Simulation summary

Al2Ni in Fm-3m, lattice fixed to that of NiSi2
functional: PET-OMat-S (machine-learned potential)
remark: without LO-TO splitting
top zone-centre optical mode: 374 cm⁻¹

Zn2Hg3Mg2Se7 in R3m
functional: SevenNet-0 (machine-learned potential)
bulk modulus: 45 GPa